| formula | system | method | remark | result |
|---|---|---|---|---|
| tetragonal (P42/nmc) ZrO2 with La on 6.25% of the cation sites, Sc on 6.25% of the cation sites and compensating vacancies on 3.12% of the O sites | stress-free, one quasi-random Zr28La2Sc2O62 cell | DFT-LDA | not checked against measurements; the tetragonal cell is distorted, and is tetragonal only on average | computed band-gap energy (counting any defect levels) 3.87 eV |
| polar Pca2₁ phase of ZrO2 with 6.25 cat.% Al and 6.25 cat.% Ta | epitaxially strained to the (001) plane of the polar phase at -2% biaxial strain, in its own lowest-energy orientation, single Zr28Al2Ta2O64 SQS | HSE06 on r2SCAN+rVV10 geometries | not checked against measurements | computed band-gap energy (counting any defect levels) 5.28 eV |
| a bilayer of H-WSTe (S-W-Te from the bottom) in AbA CaC stacking | sites lettered from the bottom, anions in capitals | HSE06 on r2SCAN+rVV10 geometries | not checked against measurements | computed band-gap energy 0.27 eV |
| magnesium-doped HfO2, monoclinic P21/c polymorph, 6.25% cation-site substitution, 3.12% of O sites vacant as compensation | epitaxially strained to the (111) plane of the polar phase at -2% biaxial strain, in its own lowest-energy orientation, single Hf30Mg2O62 SQS | HSE06 on r2SCAN+rVV10 geometries | not checked against measurements; the monoclinic phase is strongly distorted | computed band-gap energy (counting any defect levels) 5.62 eV |
| AlN (wurtzite), Mg content 12.5% and Ge content 12.5% of cation sites | no applied stress, one quasirandom Al36Mg6Ge6N48 supercell, single-domain homogeneous reversal by way of the h-BN-type structure | HSE06 on r2SCAN+rVV10 geometries | - | computed band-gap energy (at the transition state) 3.44 eV |
| P42/nmc tetragonal ZrO2, Ca on 6.25% of cation sites, compensating O vacancies on 3.12% of O sites | epitaxially strained to the (111) plane of the polar phase at 0% biaxial strain, in its own lowest-energy orientation, single Zr30Ca2O62 SQS | r2SCAN+rVV10 | not checked against measurements | computed band-gap energy (counting any defect levels) 4.43 eV |
| 8-formula-unit perovskite BaTiO3 cell containing 1 Al in place of Ti and 1 H on interstitial sites | stress-free P1 structure, lowest-energy arrangement identified | DD-PBE0 on r2SCAN+rVV10 geometries | not checked against measurements | computed band-gap energy 3.57 eV |
| polar orthorhombic (Pca21) Hf0.5Zr0.5O2 with N on 3.12% of the anion sites and compensating vacancies on 1.56% of the O sites | clamped to the polar phase's (001) plane at 0% biaxial strain, in its own lowest orientation, one quasi-random Hf16Zr16O61N2 cell | DFT-LDA | not checked against measurements | computed band-gap energy (counting any defect levels) 3.28 eV |
| wurtzite Zn0.67Mg0.33O with La on 4.17% of the cation sites and compensating vacancies on 2.08% of the cation sites | stress-free, one quasi-random Zn29Mg16La2O48 cell, uniform polarization reversal through the layered hexagonal structure | HSE06 on r2SCAN+rVV10 geometries | - | computed band-gap energy (at the transition state) 3.39 eV |
| Janus MoSSe homobilayer with atomic sequence Se-Mo-S-S-Mo-Se and stacking sequence AbA BcB from bottom to top | ε_biaxial = +2%, registry given bottom first, anions in caps | rev-vdW-DF2 with spin-orbit coupling | not checked against measurements | computed band-gap energy 0.55 eV |
| Y-W co-doped m-ZrO2 (P21/c), 12.5 cat% Y and 6.25 cat% W | zero pressure, one Zr26Y4W2O64 SQS | HSE06 on r2SCAN+rVV10 geometries | not checked against measurements | computed band-gap energy (counting any defect levels) 3.91 eV |
| wurtzite GaN with Be on 12.5% of the cation sites and Hf on 12.5% of the cation sites | stress-free, one quasi-random Ga36Be6Hf6N48 cell, uniform polarization reversal through the layered hexagonal structure | HSE06 on r2SCAN+rVV10 geometries | - | computed band-gap energy (at the transition state) 2.22 eV |